Q: What does DFT (r2SCAN) give for MgNiY [P$\bar{6}$2m, #189]?
A: The electronic DOS at the Fermi energy is 0.91 per eV per atom.

Task: estimate the r²SCAN+rVV10 result for C$_{12}$H$_{14}$BrCuN$_{2}$ [P$\bar{1}$, #2].
Answer: C 2p PDOS per atom integrated over occupied states 2.7, mean energy of the filled carbon 2p states measured from the valence band edge -6.05 eV, Br 4p PDOS per atom integrated over occupied states 5.7 and mean energy of the filled bromine 4p states measured from the valence band edge -2.09 eV

Q: What does DFT (r2SCAN) give for Au$_{2}$In$_{4}$Sr$_{3}$ [C2/m, #12]?
A: The ħω_p (intraband, unscreened) is 3.23 eV, the minimum unscreened plasma energy over polarizations is 2.33 eV, the position of the lowest plasmon resonance is 10.86 eV, the LSPR quality factor −ε′/ε″ (λ = 633 nm) is 0.27, the α$_{s}$ (opaque sample) is 42 % and the light transmittance τ$_{v}$ of a 10 nm layer is 26 %.

Q: What does r²SCAN shifted to the HSE06 gap give for Bi$_{2}$Ca$_{2}$O$_{7}$ [Imma, #74]?
A: The computed absorption threshold measured from the band-gap energy is 0.25 eV, the absorption threshold for vertical transitions at α = 10 μm⁻¹ is 3.34 eV, the direct optical absorption coefficient α at λ = 589 nm is 0.63 per μm and the ideal solar cell efficiency for a 0.5 μm thick absorber with direct absorption only is 16.9 %.

Q: What does DFT (r2SCAN) give for LaCuAl11 [C2/m]?
A: The shortest Cu–Al distance is 2.57 Å, the NN Al–Al separation is 2.62 Å and the shortest La–Al distance is 3.29 Å.

Task: estimate the DFT (r2SCAN) result for Ag$_{2}$Al$_{3}$Ca [P6/mmm, #191].
Answer: ε′(633 nm) -9.4 and Im(ε) at 633 nm 20

Q: What does r²SCAN+U+rVV10 give for Br$_{6}$Cs$_{2}$KNi [P$\bar{3}$m1, #164]?
A: The nickel 3d density of states at the Fermi energy per eV per nickel atom is 0.20 and the bromine 4p density of states at the Fermi energy per eV per bromine atom is 0.33.

Q: What does r²SCAN+U give for F$_{8}$Fe$_{4}$Li$_{2}$O$_{3}$ [P$\bar{1}$, #2]?
A: The m$_{e}$* (2° from [001]) is 31 m₀.